| crystal | space group | theory | remark | alloy formation enthalpy from the R-3m parent compounds Al3Se4 and Al3Te4 [meV per atom] |
|---|---|---|---|---|
| Al3Se3Te | Pm | r2SCAN+D3(BJ) | doubtful: it includes the strain energy of another functional's geometry | 21.55 |